DFT results

SiO2 (P4_12_12), low-cristobalite structure, pulled along [100], all other stress components zero
functional: r²SCAN
transverse strain along [010] at 38.8% tensile strain: 3.5 %
transverse strain along [010] at 39.4% tensile strain: 3.1 %
transverse strain along [010] at 40% tensile strain: 2.6 %
transverse strain along [010] at 40.6% tensile strain: 2.3 %
transverse strain along [010] at 41.2% tensile strain: 1.8 %
transverse strain along [010] at 42.5% tensile strain: 1.2 %